Computed values

Task: estimate the HSE result for Ta$_2$Nb$_2$CrN$_5$ [I4mm, #107] (remark: not the ground state).
Answer: net magnetization 0.34 μB per atom